Q: What does r2SCAN meta-GGA give for an O atom (bonded to 3 In and 1 Zn; 2.50 Å from the defect) at an O vacancy (charge 0; the missing O was bonded to 2 In and 2 Zn; nearest metals Zn at 1.6 Å, Zn at 1.8 Å, In at 1.8 Å, In at 2.5 Å and Zn at 3.7 Å) in In-Ga-Zn oxide (amorphous, 3:1:1 metal atomic ratio) (remark: such values missed their lab check; a learned potential made the glass)?
A: The quadrupole coupling C_Q of ¹⁷O is -2.32 MHz and the field-gradient asymmetry η is 0.85.